According to RPBE, an isolated Ru adatom on Ru(0001) with 0.25 ML of Ag substituted into the surface layer (remark: not checked against measurements; the added element's arrangement is assumed) has a hopping barrier along the easiest diffusion direction of 1.846 eV and an adatom–surface atom exchange barrier, E_ex of 1.718 eV. According to r2SCAN-D4//ωB97X-D3(BJ), the gas-phase dissociative ionization e⁻ + B(NMe3) → B + NMe3⁺ + 2 e⁻ (remark: not checked against measurements) has a thermodynamic energy threshold E_thr at 0 K of 8.57 eV. According to transition-state theory on PBE0-D3(BJ), the gas-phase reaction AsH2(tBu) + NH3 → AsH(tBu)(NH2) + H2 (remark: not checked against measurements; the barrier from the reactants' complex may be much higher) has a log10(k′/s⁻¹), with k′ the pseudo-first-order rate constant at 100 Pa co-reactant and 200 °C of -21.6, a log10(k′/s⁻¹), with k′ the pseudo-first-order rate constant at 100 Pa co-reactant and 300 °C of -17.5 and a log10(k′/s⁻¹), with k′ the pseudo-first-order rate constant at 100 Pa co-reactant and 400 °C of -14.5. At the r2SCAN meta-GGA level, oxygen-vacancy–nitrogen complex near the interface of an amorphous Al2O3 film on amorphous InGa3Zn2O8 (within non-crystalline Al2O3, 0.4 Å from interface no. 2) (remark: one site in one model; shallow levels aren't counted; includes a wider rearrangement of the stack) shows a preferred charge state for a Fermi level at the valence band top of amorphous InGa3Zn2O8 of 4 e and a stable charge state at the CBM of amorphous InGa3Zn2O8 of -1 e. At the ωB97M-V//r2SCAN+rVV10 level, the reaction SiH4(g) → SiH3* + H* (dissociative adsorption; SiH3 goes to the As atom and H to the Ga atom) at two bonded surface atoms (bare Ga and bare As) on GaAs(110) clean surface (1.35 nm² supercell) (remark: not checked against measurements) shows an energy of adsorption before reaction, with negative values for bound states of -0.39 eV and a product energy referenced to the separated reactants of -0.72 eV. At the a collision-limit estimate on CCSD(T)//PBE0-D3(BJ) level, the gas-phase reaction CoI(CO)4 → CoI(CO)3 + CO (remark: not checked against measurements; a ground state's spin is unsure; a large T1 diagnostic) shows a log₁₀ of the upper-bound high-pressure-limit rate coefficient in s⁻¹ at 200 °C of 10.8 and a log₁₀ of the upper-bound high-pressure-limit rate coefficient in s⁻¹ at 300 °C of 12.2. At the TASK on r2SCAN geometries level, S-doped ZnO (P63mc, 2.78% of O sites substituted, 1.2×10²¹ cm⁻³) (neutral dopants on a regular lattice, r2SCAN cell of the dopant-free crystal, SOC off) (remark: not checked against measurements) shows a CB group velocity divided by that of the pristine host, corrected for supercell folding and taken at the level one electron per impurity atom would reach of 1, a retained spectral weight (unfolded conduction band, at the level for 1 electron/dopant) of 97 %, a relative S weight in conduction-band states at the one-electron-per-dopant filling level of 1.5 % and a replaced-atom character of the undoped conduction band at the energy corresponding to a filling of one electron per dopant of 1.5 %. At the DFT (PBEsol) level, V grown pseudomorphically on Cu(111) (remark: the same calculation in r2SCAN+rVV10 missed its lab check on wetting; the program warned about an electronic state) shows an energy released per atom on forming the first monolayer from free gas-phase atoms (positive if exothermic) of 5.20 eV.